Simulation summary

A (11-20) slab of niobium gallium carbide (Nb$_{2}$GaC) (space group R-3m) (4.7 Å thick film) was studied in GGA-PBEsol, where its work function equals 3.67 eV.